Simulation summary

| formula | system | functional | remark | result |
|---|---|---|---|---|
| the transition state of the gas-phase protolysis MoCl3F3 + HCl → MoCl4F2 + HF | singlet path | ωB97X-D3(BJ) | - | imaginary frequency magnitude 486 cm⁻¹; sum of Hirshfeld charges on the atoms of the first reactant 0.04 e |
| first-order saddle point on the gas-phase protolysis pathway from IrH(PF3)4 + HCl to IrCl(PF3)4 + H2 | on the singlet potential energy surface | ωB97X-D3(BJ) | - | imaginary frequency magnitude 602 cm⁻¹; internuclear distance R(Ir–H) of the additional bond between the two reactant fragments 1.77 Å; bond order (Mayer) of the additional Ir···H bonding interaction between the reactants 0.27; sum of Hirshfeld charges on the atoms of the first reactant 0.14 e |
| activated complex through which TaBr5 and BCl3 exchange ligands in the gas phase to form TaBr4Cl and BBrCl2 | singlet channel, step 2 out of 2 | ωB97X-D3(BJ) | - | imaginary frequency magnitude 166 cm⁻¹; sum of Hirshfeld charges on the atoms of the first reactant 0.10 e |
| transition state of the gas-phase protolysis MoCp2Cl2 + HI → MoCpCl2I + CpH | singlet channel, step 1 out of 2 | ωB97X-D3(BJ) | - | imaginary frequency magnitude 204 cm⁻¹; internuclear distance R(Mo–H) of the additional bond between the two reactant fragments 1.99 Å; bond order (Mayer) of the additional Mo···H bonding interaction between the reactants 0.26; sum of Hirshfeld charges on the atoms of the first reactant 0.48 e |
| activated complex through which SiH2Cl2 oxidatively adds to IrCl3 in the gas phase to yield IrH(SiHCl2)Cl3 | step 1 of the 2-step triplet mechanism | ωB97X-D3(BJ) | - | imaginary frequency magnitude 96 cm⁻¹; internuclear distance R(Ir–Cl) of the additional bond between the two reactant fragments 2.51 Å; bond order (Mayer) of the additional Ir···Cl bonding interaction between the reactants 0.33; sum of Hirshfeld charges on the atoms of the first reactant -0.26 e; N_α − N_β on the first reactant fragment 1.91 |
| Zn(CH3)2 + Cl → Zn(CH2)(CH3) + HCl abstraction transition state in the gas phase | via the spin-doublet route | ωB97X-D3(BJ) | - | imaginary frequency magnitude 885 cm⁻¹; internuclear distance R(C–Cl) of the additional bond between the two reactant fragments 2.86 Å; bond order (Mayer) of the additional C···Cl bonding interaction between the reactants 0.12; sum of Hirshfeld charges on the atoms of the first reactant 0.23 e; N_α − N_β on the first reactant fragment 0.65 |
| first-order saddle point on the gas-phase protolysis pathway from Al(CH3)2F + HF to Al(CH3)F2 + CH4 | on the singlet potential energy surface | ωB97X-D3(BJ) | - | imaginary frequency magnitude 468 cm⁻¹; sum of Hirshfeld charges on the atoms of the first reactant -0.04 e |
| the transition state of the gas-phase insertion MoHCp(CO)3 + SiF2 → Mo(SiHF2)Cp(CO)3 | singlet path | ωB97X-D3(BJ) | - | imaginary frequency magnitude 228 cm⁻¹; sum of Hirshfeld charges on the atoms of the first reactant 0.22 e |
| the second transition state in the aqueous cleavage of the In-O bond of InF2(H2O)-OIn(OH)2(H2O) (a cluster model of In2O3) by HCl | 3 further explicit waters, etchant at 1 mol/L, its parts already together, a path on which the metal first binds the new group; at this point: In-O breaks | B3LYP-D4/C-PCM | - | imaginary frequency magnitude 68 cm⁻¹ |
| activated complex through which RuCl4 and Al(C2H5)3 exchange ligands in the gas phase to form Ru(C2H5)Cl3 and Al(C2H5)2Cl | on the singlet potential energy surface | ωB97X-V | - | imaginary frequency magnitude 61 cm⁻¹; sum of Hirshfeld charges on the atoms of the first reactant 0.22 e |
| transition state of the gas-phase protolysis MoHCp(CO)3 + CH3OH → MoH(CH3O)(CO)3 + CpH | on the singlet potential energy surface | ωB97X-V | - | imaginary frequency magnitude 985 cm⁻¹; sum of Hirshfeld charges on the atoms of the first reactant 0.05 e |
| the transition state of the gas-phase ligand exchange RhF6 + SiCl4 → RhClF5 + SiCl3F | quartet path, step 2 of 2 | ωB97X-D3(BJ) | - | imaginary frequency magnitude 82 cm⁻¹; sum of Hirshfeld charges on the atoms of the first reactant -0.22 e; N_α − N_β on the first reactant fragment 2.08 |
| second transition state in the aqueous cleavage of the Zn-O bond of Zn(OH)(H2O)2-OSn(OH)3 (a cluster model of an oxide of In, Ga, Zn or Sn, such as IGZO or ITO) by H3PO4 | 3 further explicit waters, etchant at 1 mol/L, a path on which the metal first binds the new group; at this point: Zn-O breaks | B3LYP-D4/C-PCM | - | imaginary frequency magnitude 58 cm⁻¹ |
| activated complex through which SnCl4 and GeH4 exchange ligands in the gas phase to form SnHCl3 and GeH3Cl | on the singlet potential energy surface | ωB97X-D3(BJ) | - | imaginary frequency magnitude 317 cm⁻¹; internuclear distance R(Sn–Ge) of the additional bond between the two reactant fragments 3.30 Å; bond order (Mayer) of the additional Sn···Ge bonding interaction between the reactants 0.15; sum of Hirshfeld charges on the atoms of the first reactant -0.15 e |
| transition state of the gas-phase reaction Mo(MeCp)(CO)2(NO) + Si(NH2)4 → Mo(NHSi(NH2)3)(CO)2(NO) + MeCpH | singlet path; second reactant: a molecular model of an amino group; surface modeled: silicon nitride; MeCpH: 1-methylcyclopentadiene | ωB97X-V | another of the model's groups binds in the highest saddle, which may lie too low | imaginary frequency magnitude 1334 cm⁻¹; internuclear distance R(Mo–N) of the additional bond between the two reactant fragments 2.33 Å; bond order (Mayer) of the additional Mo···N bonding interaction between the reactants 0.39; sum of Hirshfeld charges on the atoms of the first reactant -0.11 e |
| activated complex through which H2S oxidatively adds to RhCl(PF3) in the gas phase to yield RhH(SH)Cl(PF3) | via the spin-triplet route | ωB97X-D3(BJ) | - | imaginary frequency magnitude 586 cm⁻¹; sum of Hirshfeld charges on the atoms of the first reactant 0.03 e; N_α − N_β on the first reactant fragment 1.65 |
| TS2 for Hf–O bond cleavage of HfF3–OSi(OH)3 by HF in water, a cluster model of hafnium silicate | 3 further explicit waters, etchant at 1 mol/L, a path on which the metal first binds the new group; at this point: H transfer | B3LYP-D4/C-PCM | - | imaginary frequency magnitude 541 cm⁻¹ |
| first-order saddle point on the gas-phase protolysis pathway from BBr2OH + H2O to BBr(OH)2 + HBr | on the singlet potential energy surface | ωB97X-D3(BJ) | - | imaginary frequency magnitude 685 cm⁻¹; sum of Hirshfeld charges on the atoms of the first reactant -0.23 e |
| transition state of the gas-phase reaction MoH2Cp2 + SiF(OH)(OSiH3)2 → MoH(OSiF(OSiH3)2)Cp2 + H2 | singlet path; second reactant: a molecular model of a silanol beside a fluoride; surface modeled: silica | ωB97X-D3(BJ) | - | imaginary frequency magnitude 588 cm⁻¹; internuclear distance R(Mo–H) of the additional bond between the two reactant fragments 2.38 Å; bond order (Mayer) of the additional Mo···H bonding interaction between the reactants 0.18; sum of Hirshfeld charges on the atoms of the first reactant 0.62 e |
| the transition state of the gas-phase abstraction Pt(MeCp)(CH3)3 + O → Pt(cyclo[C(CH2)CHCHCHCH])(CH3)3 + OH | triplet path | ωB97X-D3(BJ) | - | imaginary frequency magnitude 1032 cm⁻¹; sum of Hirshfeld charges on the atoms of the first reactant 0.13 e; N_α − N_β on the first reactant fragment 0.48 |
| transition state of the gas-phase protolysis Hf(N(CH3)2)4 + N2H4 → Hf(N(CH3)2)3(NH2NH) + HN(CH3)2 | on the singlet potential energy surface | ωB97X-D3(BJ) | - | imaginary frequency magnitude 1133 cm⁻¹; sum of Hirshfeld charges on the atoms of the first reactant -0.13 e |
| transition state of the gas-phase protolysis Sc(Me-amd)Cp2 + CH3OH → Sc(Me-amd)(CH3O)Cp + CpH | singlet path; Me-amd: N,N'-dimethylacetamidinate | ωB97X-D3(BJ) | - | imaginary frequency magnitude 1113 cm⁻¹; sum of Hirshfeld charges on the atoms of the first reactant 0.07 e |
| transition state of the gas-phase protolysis Al(CH3CH(CH3)O)(CH3)I + HI → Al(CH3CH(CH3)O)I2 + CH4 | on the singlet potential energy surface | ωB97X-D3(BJ) | - | imaginary frequency magnitude 788 cm⁻¹; internuclear distance R(Al–H) of the additional bond between the two reactant fragments 1.92 Å; bond order (Mayer) of the additional Al···H bonding interaction between the reactants 0.14; sum of Hirshfeld charges on the atoms of the first reactant -0.08 e |
| the first transition state in the aqueous cleavage of the Si-O bond of Si-OH at a corner of the cage Si4O6, whose other corners bear H (a cluster model of SiO2) by H3PO4 | 3 further explicit waters, etchant at 1 mol/L, associative path; at this point: Si-O forms | B3LYP-D4/C-PCM | - | imaginary frequency magnitude 106 cm⁻¹ |
| TS for gas-phase protolytic ligand exchange between Co(CH2CHCH2)(CO)3 and (CH3)3CNH2 forming Co((CH3)3CNH)(CO)3 with release of CH3CHCH2 | on the singlet potential energy surface | ωB97X-D3(BJ) | - | imaginary frequency magnitude 1409 cm⁻¹; sum of Hirshfeld charges on the atoms of the first reactant -0.06 e |
| second transition state in the aqueous cleavage of the Ti-N bond of Ti(NH2)3-NHTi(NH2)3 (a cluster model of a nitrogen-rich nitride of Ti) by H2O2 (keeping its O-O bond) | 3 further explicit waters, etchant at 1 mol/L, a path on which the metal first binds the new group; at this point: H transfer | B3LYP-D4/C-PCM | - | imaginary frequency magnitude 954 cm⁻¹ |
| third transition state in the aqueous cleavage of the P-O bond of PH(O)(OCH2CH3)-OCH2CH3 by acid hydrolysis with H3O⁺ | 3 further explicit waters, etchant at 1 mol/L, associative path; at this point: P-O breaks and H transfer | B3LYP-D4/C-PCM | - | imaginary frequency magnitude 461 cm⁻¹ |
| the transition state of the gas-phase protolysis SiF2I2 + HI → SiFI3 + HF | singlet path | ωB97X-D3(BJ) | - | imaginary frequency magnitude 250 cm⁻¹; sum of Hirshfeld charges on the atoms of the first reactant -0.02 e |
| transition state for the abstraction channel leading to SiH3N(CH2)(CH3) + CHF3 in the gas-phase reaction of SiH3N(CH3)2 with CF3 | via the spin-doublet route | ωB97X-D3(BJ) | - | imaginary frequency magnitude 1233 cm⁻¹; sum of Hirshfeld charges on the atoms of the first reactant 0.10 e; N_α − N_β on the first reactant fragment 0.44 |
| activated complex through which SnH3Cl and SiH4 exchange ligands in the gas phase to form SnH4 and SiH3Cl | on the singlet potential energy surface | ωB97X-D3(BJ) | - | imaginary frequency magnitude 338 cm⁻¹; internuclear distance R(Sn–Si) of the additional bond between the two reactant fragments 3.12 Å; bond order (Mayer) of the additional Sn···Si bonding interaction between the reactants 0.19; sum of Hirshfeld charges on the atoms of the first reactant 0.01 e |
| transition state of the gas-phase protolysis Ti(N(CH3)2)4 + (CH3)2NNH2 → Ti(CH3N(CH3)NH)(N(CH3)2)3 + HN(CH3)2 | on the singlet potential energy surface | ωB97X-D3(BJ) | - | imaginary frequency magnitude 1168 cm⁻¹; sum of Hirshfeld charges on the atoms of the first reactant -0.12 e |
| the transition state of the gas-phase protolysis Ti(CH3)2Cp2 + CH3OH → Ti(CH3O)(CH3)Cp2 + CH4 | singlet path | ωB97X-D3(BJ) | - | imaginary frequency magnitude 874 cm⁻¹; internuclear distance R(Ti–H) of the additional bond between the two reactant fragments 2.07 Å; bond order (Mayer) of the additional Ti···H bonding interaction between the reactants 0.13; sum of Hirshfeld charges on the atoms of the first reactant 0.05 e |